* hydroxylated m-ZrO2(-111) slab with 4.5 bridge-bonded OH per nm² of surface, surface Zr atom (bonded to 6 O; 1.8 Å below the adsorbate-free surface's top heavy atom) beside reacted XeF2 (split into Xe (with no bond to the surface) and 2 × F (on Zr)), coverage 0.75 per nm²: r²SCAN+rVV10 (remark: other products may be lower) smallest bond length d(Zr–O) 2.03 Å, maximum Zr–O bond length 2.19 Å